Ca2PtPd3Si4 (space group C222), Bi substituting for Si (site 3 of 3), 1 in 12 by SOGGA → density of states within about 0.4 eV of the Fermi energy 0.434 states/eV per atom
Ta3Nb2Mo2P7 (space group P3m1), point defect V_P^0 (site 6 of 7), 42 atoms per supercell by DFT (PBEsol) → density of states within about 0.4 eV of the Fermi energy 0.434 states/eV per atom
MnAu4Al2 (space group I4/mmm), point defect V_Al^0, 28 atoms per supercell by HSE12s → density of states within about 0.4 eV of the Fermi energy 0.313 states/eV per atom, spin polarization P close to the Fermi level -0.90 %, maximum spin magnetic moment on a single atom 4.484 μ_B
Ba4Sb3 (space group I-43d) by LAK → density of states within about 0.4 eV of the Fermi energy 0.962 states/eV per atom
Mg2Rh4SnGe (space group P4/mmm), point defect C_i^0, 32 atoms per supercell by r2SCAN meta-GGA → density of states within about 0.4 eV of the Fermi energy 0.470 states/eV per atom
SrIrNi (space group Imma), point defect Ag_Ir, 1 in every 12 substituted by DFT (PBEsol) → density of states within about 0.4 eV of the Fermi energy 0.769 states/eV per atom
Zr3In (space group P63/mmc), point defect In_Zr^0 (site 2 of 2), 32 atoms per supercell by r2SCAN meta-GGA (remark: doubtful: the average over energy may be far from the value at the Fermi level itself, and can even change the other way) → density of states within about 0.4 eV of the Fermi energy 0.912 states/eV per atom
FeSi (space group Pm-3m), Bi substituting for Si, 1 in 16 by WC (remark: doubtful: the average over energy may be far from the value at the Fermi level itself, and can even change the other way) → density of states within about 0.4 eV of the Fermi energy 0.651 states/eV per atom
AgMnTiS4 (space group Imma), Pt substituting for Ag, 1 in 4 by DFT-LDA → density of states within about 0.4 eV of the Fermi energy 0.571 states/eV per atom, total spin magnetic moment of the cell 0.027 μ_B, maximum spin magnetic moment on a single atom 2.627 μ_B
LaZrN2 (space group R-3m), point defect P_N, 1 in every 14 substituted by r²SCAN+rVV10 → density of states within about 0.4 eV of the Fermi energy 0.269 states/eV per atom
NbRh3 (space group Pm-3m) by MS1 → density of states within about 0.4 eV of the Fermi energy 0.496 states/eV per atom
GdNiP (space group P63/mmc), point defect Co_Ni, 1 in every 12 substituted by r2SCAN meta-GGA (remark: doubtful) → density of states within about 0.4 eV of the Fermi energy 0.436 states/eV per atom, spin polarization P close to the Fermi level 33.07 %, total spin magnetic moment of the cell 86.75 μ_B, maximum spin magnetic moment on a single atom 7.186 μ_B
SrFe2ZrO6 (space group Pmn21) by optPBE-vdW (remark: not the ground state) → density of states within about 0.4 eV of the Fermi energy 0.600 states/eV per atom, spin polarization P close to the Fermi level -61.27 %, maximum spin magnetic moment on a single atom 2.607 μ_B
KPtF6 (space group R-3m), point defect Sr_K, Sr doping level: 25% by DFT (PBEsol) → density of states within about 0.4 eV of the Fermi energy 0.877 states/eV per atom
Nb5Cu4Si4 (space group I4/m), point defect Pb_Si, 1 in every 12 substituted by HSE06 hybrid DFT → density of states within about 0.4 eV of the Fermi energy 0.256 states/eV per atom
fluorite-type AuAl2, point defect Hf_Au, Hf doping level: 25% by AM05 (remark: doubtful: the k-mesh, or the interpolation on it, may be too coarse) → density of states within about 0.4 eV of the Fermi energy 0.400 states/eV per atom
Mg5Y3 (space group Cmmm), point defect V_Mg^0 (site 2 of 3), 32 atoms per supercell by HSE06 hybrid DFT → density of states within about 0.4 eV of the Fermi energy 0.688 states/eV per atom
Pd3Al (space group P4/mbm), neutral Al-on-Pd antisite (12-fold site), 32-atom cell by r²SCAN+SOC → density of states within about 0.4 eV of the Fermi energy 0.380 states/eV per atom
Ca5Ag (space group C2/m), neutral Ca vacancy (12-fold site), 36-atom cell by MS-PBEl → density of states within about 0.4 eV of the Fermi energy 1.016 states/eV per atom
RhPd7 (space group Fm-3m), point defect Mn_Rh, 1 in every 4 substituted by DFT (PBEsol) → density of states within about 0.4 eV of the Fermi energy 1.585 states/eV per atom, spin polarization P close to the Fermi level -7.58 %, total spin magnetic moment of the cell 0.792 μ_B, maximum spin magnetic moment on a single atom 3.800 μ_B
Ti2ZrMoSe8 (space group C2/m) by r2SCAN meta-GGA → density of states within about 0.4 eV of the Fermi energy 0.307 states/eV per atom, spin polarization P close to the Fermi level 51.24 %, maximum spin magnetic moment on a single atom 1.600 μ_B
Ag5Al7 (space group Cmmm), point defect Sn_Al (next to 7 Ag and 5 Al), Sn doping level: 14.3% by MS1 → density of states within about 0.4 eV of the Fermi energy 0.277 states/eV per atom
Pt4S2Se5Te (space group P3m1), point defect V_Pt^0 (site 3 of 4), 36 atoms per supercell by HSE12 → density of states within about 0.4 eV of the Fermi energy 0.221 states/eV per atom
Mg4Sc5Al (space group P4/mmm) by DFT (PBEsol) → density of states within about 0.4 eV of the Fermi energy 0.972 states/eV per atom